Compound, Space group, System, Theory, Remark, Result
CGe4Si4Sn, "I-4m2, tetragonal", under +2.25% shear between [110] and [001], MACE-MPA-0 (machine-learned potential), -, energy relative to the unstrained structure 0.840 meV atom⁻¹; stress in shear 0.594 GPa
MgHgZn2TeSe3, Cm, +1.5% biaxial strain in the (001) plane, PET-OMat-S (machine-learned potential), -, energy relative to the unstrained structure 2.011 meV atom⁻¹; avg. in-plane stress (+ = tension) 0.760 GPa
chalcopyrite AgInSe2, -, "biaxial ε_∥ = +1%, (110) plane", r2SCAN meta-GGA, -, energy relative to the unstrained structure 1.225 meV atom⁻¹; avg. in-plane stress (+ = tension) 0.719 GPa
orthorhombic tridymite (SiO2), C2221, +1.6% biaxial strain in the (010) plane, TM, -, energy relative to the unstrained structure 0.330 meV atom⁻¹; avg. in-plane stress (+ = tension) 0.613 GPa
Br5Cs2IMo, "I4mm, tetragonal", "biaxial ε_∥ = -2.25%, (001) plane", MACE-MPA-0 (machine-learned potential), -, energy relative to the unstrained structure 2.219 meV atom⁻¹; avg. in-plane stress (+ = tension) -0.441 GPa
Fr9Bi2Sb, Immm, -0.75% biaxial strain in the (010) plane, r2SCAN meta-GGA, -, energy relative to the unstrained structure 0.111 meV atom⁻¹; avg. in-plane stress (+ = tension) -0.044 GPa
Ag4Sc5Zn, "P4/mmm, tetragonal", "uniaxially strained by -4.5% along [110], zero transverse strain", PET-OMAD-S (machine-learned potential), -, energy relative to the unstrained structure 18.64 meV atom⁻¹; uniaxial normal stress (compression negative) -7.298 GPa
A15 Nb3Sb, -, +1% uniaxial deformation along [001], PET-OMat-S (machine-learned potential), -, energy relative to the unstrained structure 0.840 meV atom⁻¹; uniaxial normal stress (compression negative) 1.462 GPa
FeCoSi, P3m1, +1% biaxial strain in the (11-20) plane, PET-OMat-S (machine-learned potential), -, energy relative to the unstrained structure 2.321 meV atom⁻¹; avg. in-plane stress (+ = tension) 3.336 GPa
SSe7Sn3Ti, "P3m1, trigonal", "biaxial ε_∥ = -1.5%, (0001) plane", rVV10, -, energy relative to the unstrained structure 4.149 meV atom⁻¹; avg. in-plane stress (+ = tension) -1.739 GPa
hafnon (HfO4Si), -, +0.5% uniaxial deformation along [001], MACE-MPA-0 (machine-learned potential), -, energy relative to the unstrained structure 0.346 meV atom⁻¹; uniaxial normal stress (compression negative) 2.014 GPa
CdSe3Te2Zn4, "Cm, monoclinic", "biaxial ε_∥ = -0.8%, (001) plane", SevenNet-0 (machine-learned potential), -, energy relative to the unstrained structure 0.636 meV atom⁻¹; avg. in-plane stress (+ = tension) -0.473 GPa
AgCo7, "Fmm2, orthorhombic", "biaxial ε_∥ = +1%, (001) plane", MACE-MPA-0 (machine-learned potential), -, energy relative to the unstrained structure 2.189 meV atom⁻¹; avg. in-plane stress (+ = tension) 2.923 GPa
AlNi4Zr5, "P4/m, tetragonal", +0.8% uniaxial deformation along [110], MACE-MPA-0 (machine-learned potential), -, energy relative to the unstrained structure 0.275 meV atom⁻¹; uniaxial normal stress (compression negative) 0.638 GPa
AgAu8, "I4/mmm, tetragonal", -0.5% uniaxial deformation along [110], DFT (PBEsol), "doubtful: the k-mesh, or the interpolation on it, may be too coarse", energy relative to the unstrained structure 0.215 meV atom⁻¹; uniaxial normal stress (compression negative) -0.827 GPa
Ga2Se4Zn, "Fd-3m, cubic", -1.5% uniaxial deformation along [110], r2SCAN meta-GGA, -, energy relative to the unstrained structure 1.304 meV atom⁻¹; uniaxial normal stress (compression negative) -1.245 GPa